Crystal  Case  Method  Remark  Result
hydroxylated α-cristobalite SiO₂(101) with 4.9 single silanols per nm²  reaction O-GaEt2* + H2O → O-GaEt(OH)* + C2H6 (co-reactant's ligand exchange; following O-H* + GaEt3 → O-GaEt2* + C2H6; the grafted Ga is bonded to one O and one OH of the surface), surface supercell of 1.63 nm²  transition-state theory on RPBE//r2SCAN+rVV10  r2SCAN+rVV10 missed its lab check on barriers  log₁₀ of the rate of crossing the barrier from the gas, per free site, in s⁻¹, at p = 1 Torr and T = 100 °C -6.3; log₁₀ of the rate of crossing the barrier from the gas, per free site, in s⁻¹, at p = 1 Torr and T = 200 °C -4.7; log₁₀ of the rate of crossing the barrier from the gas, per free site, in s⁻¹, at p = 1 Torr and T = 300 °C -3.7; log₁₀ of the rate of crossing the barrier from the gas, per free site, in s⁻¹, at p = 1 Torr and T = 400 °C -2.9; base-10 logarithm of the rate constant (s⁻¹) at 100 °C, with the adsorbed state as the initial state -2.7; base-10 logarithm of the rate constant (s⁻¹) at 200 °C, with the adsorbed state as the initial state 0.4
H-covered Ge(100)-(2×1) at 1 ML (one H per dimer atom)  reaction Ge-H* + MoO2Cl2 → Ge-MoO2Cl* + HCl (ligand exchange on a hydrogen-ended surface), surface supercell of 1.28 nm²  transition-state theory on r2SCAN+rVV10  not checked against measurements  log₁₀ of the rate of crossing the barrier from the gas, per free site, in s⁻¹, at p = 1 Torr and T = 100 °C -7.5; log₁₀ of the rate of crossing the barrier from the gas, per free site, in s⁻¹, at p = 1 Torr and T = 200 °C -5.7; log₁₀ of the rate of crossing the barrier from the gas, per free site, in s⁻¹, at p = 1 Torr and T = 300 °C -4.4; log₁₀ of the rate of crossing the barrier from the gas, per free site, in s⁻¹, at p = 1 Torr and T = 400 °C -3.5; base-10 logarithm of the rate constant (s⁻¹) at 100 °C, with the adsorbed state as the initial state -1.3; base-10 logarithm of the rate constant (s⁻¹) at 200 °C, with the adsorbed state as the initial state 1.6
H/Si(001)-(2×1), H-covered everywhere but the reaction site  reaction AsH3(g) → AsH2* + H* (dissociative adsorption) at the two atoms of one dimer (bare Ge and bare Ge), surface supercell of 2.36 nm²  transition-state theory on r2SCAN+rVV10  this method missed its lab check on barriers  log₁₀ of the rate of crossing the barrier from the gas, per free site, in s⁻¹, at p = 1 Torr and T = 400 °C 3.2; log₁₀ of the rate of crossing the barrier from the gas, per free site, in s⁻¹, at p = 1 Torr and T = 600 °C 3.1; log₁₀ of the rate of crossing the barrier from the gas, per free site, in s⁻¹, at p = 1 Torr and T = 800 °C 3.1; log₁₀ of the rate of crossing the barrier from the gas, per free site, in s⁻¹, at p = 1 Torr and T = 1000 °C 3.1; base-10 logarithm of the rate constant (s⁻¹) at 400 °C, with the adsorbed state as the initial state 8.3; base-10 logarithm of the rate constant (s⁻¹) at 600 °C, with the adsorbed state as the initial state 9.2
F-terminated m-ZrO₂(-111) (18.0 F nm⁻²)  ligand transfer F* + SiCl2(CH3)2 → Cl* + SiFCl(CH3)2, which hands Cl to a top Zr atom (originally bonded to 5 F and 3 O), cell area 1.33 nm²  transition-state theory on ωB97M-V//r2SCAN+rVV10  r2SCAN+rVV10 missed its lab check on barriers; the products lie above the transition state; the starting site has a lower form; the surface is metastable, as it has a lower form  log10 of the rate per vacant site in s⁻¹ for barrier crossing from the gas phase, 1 Torr and 150 °C -6.9; log10 of the rate per vacant site in s⁻¹ for barrier crossing from the gas phase, 1 Torr and 250 °C -5.6; log10 of the rate per vacant site in s⁻¹ for barrier crossing from the gas phase, 1 Torr and 350 °C -4.6; base-10 logarithm of the forward rate constant in s⁻¹ at 150 °C, with the adsorbed state as the initial state -1.8; base-10 logarithm of the forward rate constant in s⁻¹ at 250 °C, with the adsorbed state as the initial state 0.7; base-10 logarithm of the forward rate constant in s⁻¹ at 350 °C, with the adsorbed state as the initial state 2.4
H-terminated Si(001)-(2×1) stepped surface whose SB step edges are rebonded  reaction SiCl2(g) + H* → SiHCl2* (insertion in a surface bond) at a surface Si atom that is rebonded to a step, surface supercell of 4.73 nm²  transition-state theory on ωB97M-V//r2SCAN+rVV10 with a CCSD(T) cluster correction  not checked against measurements  log₁₀ of the rate of crossing the barrier from the gas, per free site, in s⁻¹, at p = 1 Torr and T = 400 °C -0.8; log₁₀ of the rate of crossing the barrier from the gas, per free site, in s⁻¹, at p = 1 Torr and T = 600 °C -0.2; log₁₀ of the rate of crossing the barrier from the gas, per free site, in s⁻¹, at p = 1 Torr and T = 800 °C 0.2; log₁₀ of the rate of crossing the barrier from the gas, per free site, in s⁻¹, at p = 1 Torr and T = 1000 °C 0.5; base-10 logarithm of the rate constant (s⁻¹) at 400 °C, with the adsorbed state as the initial state 6.2; base-10 logarithm of the rate constant (s⁻¹) at 600 °C, with the adsorbed state as the initial state 7.5
otherwise H-covered 4H-SiC(000-1) with bilayer steps  reaction N2(g) → N2* (addition to dangling bonds; one N atom bonds to each site) at an atom of a step's edge and the lower terrace's nearest (bare Si and bare C), 2.62 nm² cell  transition-state theory on rev-vdW-DF2//r2SCAN+rVV10  r2SCAN+rVV10 missed its lab check on barriers; a barrierless path may exist  log₁₀ of the rate of crossing the barrier from the gas, per free site, in s⁻¹, at p = 1 Torr and T = 1100 °C 4.6; log₁₀ of the rate of crossing the barrier from the gas, per free site, in s⁻¹, at p = 1 Torr and T = 1350 °C 4.6; log₁₀ of the rate of crossing the barrier from the gas, per free site, in s⁻¹, at p = 1 Torr and T = 1600 °C 4.7
Re (0001) surface, no adsorbates  etch step SF6(g) → 3 F (each on 1 Re) + SF3 (near the surface, with no covalent bond to it), where the SF3 is held as a cation (SF6 breaking its S-F bond), cell area 1.05 nm²  transition-state theory on r2SCAN+rVV10  not checked against measurements  log10 of the rate per vacant site in s⁻¹ for barrier crossing from the gas phase, 1 Torr and 250 °C 4.3; log10 of the rate per vacant site in s⁻¹ for barrier crossing from the gas phase, 1 Torr and 600 °C 4.3; base-10 logarithm of the forward rate constant in s⁻¹ at 25 °C, with the adsorbed state as the initial state 10.4; base-10 logarithm of the forward rate constant in s⁻¹ at 250 °C, with the adsorbed state as the initial state 11.6; base-10 logarithm of the forward rate constant in s⁻¹ at 600 °C, with the adsorbed state as the initial state 12.3
hydroxylated monoclinic HfO2(-111), with 2.3 terminal OH and 2.3 bridging OH per nm²  reaction O-Hf(C5H5)(NMe2)2* + O3 → O-Hf(NMe2)2(C5H5O3)* (oxidant's insertion; following O-H* + HfCp(NMe2)3 → O-Hf(C5H5)(NMe2)2* + HNMe2; the grafted Hf is bonded to two O of the surface), 1.31 nm² cell  transition-state theory on r2SCAN+rVV10  not checked against measurements; a barrierless path may exist; one determinant describes ozone poorly  log₁₀ of the rate of crossing the barrier from the gas, per free site, in s⁻¹, at p = 1 Torr and T = 100 °C 1.2; log₁₀ of the rate of crossing the barrier from the gas, per free site, in s⁻¹, at p = 1 Torr and T = 200 °C 1.3; log₁₀ of the rate of crossing the barrier from the gas, per free site, in s⁻¹, at p = 1 Torr and T = 300 °C 1.4; log₁₀ of the rate of crossing the barrier from the gas, per free site, in s⁻¹, at p = 1 Torr and T = 400 °C 1.5; base-10 logarithm of the rate constant (s⁻¹) at 100 °C, with the adsorbed state as the initial state 8.0; base-10 logarithm of the rate constant (s⁻¹) at 200 °C, with the adsorbed state as the initial state 8.8